r2SCAN+rVV10 run on bare α-quartz SiO2(0001), closed by siloxane bridges, band of the wag of CH2 bonded to C and N (mixed with the umbrella of CH3 bonded to C; 4 modes per cell) at the reacting site after the step Hf(NEtMe)4 → Hf(NEtMe)3* + NEtMe*, supercell cross-section 1.4 nm² (remark: not checked against measurements; the product may have lower forms) finished: IR intensity per cell with the field normal to the surface = 4.7 km/mol